Calculated properties

Compound & Symmetry & measured & Functional & Remark & Result \\
\hline
ordered In$_{0.5}$GaAl$_{0.5}$O$_3$ & Pna2$_1$, no. 33 & - & HSEsol & - & calculated least direct gap 4.30 eV; density 6.02 g/cm³; energy above competing phases 44 meV/atom \\
SiSeS & P2$_1$/c, no. 14 & - & HSE06 & - & calculated least direct gap 3.72 eV; calculated band gap with spin-orbit coupling 3.69 eV \\
calcium selenite & Pnma, no. 62 & - & HSE06 & - & calculated least direct gap 5.84 eV \\
orthorhombic calcium titanate & - & smallest direct gap = 3.5 eV (orthorhombic perovskite, Gamma-Gamma, approximate), density = 4 g/cm³ (perovskite, specific gravity) & PBE0 & - & calculated least direct gap 4.68 eV; density 4.08 g/cm³; energy above competing phases -18 meV/atom \\
ordered AlSb$_{0.25}$As$_{0.75}$ & P-43m, no. 215 & - & HSEsol & - & calculated least direct gap 1.30 eV; calculated band gap with spin-orbit coupling 1.15 eV; density 3.93 g/cm³; energy above competing phases 29 meV/atom \\
wollastonite-type calcium metagermanate & - & - & HSE06 & - & calculated least direct gap 5.51 eV; calculated band gap with spin-orbit coupling 5.37 eV \\
Sn$_3$Ba$_2$O$_8$ & P6$_3$mc, no. 186 & - & HSE06 & - & calculated least direct gap 3.81 eV \\
GaMnCuS$_3$ & I-42d, no. 122 & - & HSE06 & - & calculated least direct gap 2.57 eV \\
CdGaSbTe & R3m & - & HSE06+D3 & - & calculated least direct gap 0.87 eV; density 5.91 g/cm³; energy above competing phases 43 meV/atom \\
CdCuAgSiTe$_4$ & I-4, no. 82 & - & HSE06 & - & calculated least direct gap 1.12 eV \\
CuNa$_3$O$_2$ & P4$_2$/mnm, no. 136 & - & HSE06 & - & calculated least direct gap 3.00 eV \\
tetragonal Bi₂ErO₄I & P4/mmm, tetragonal & - & HSE06 & 4f levels left out & calculated least direct gap 2.86 eV \\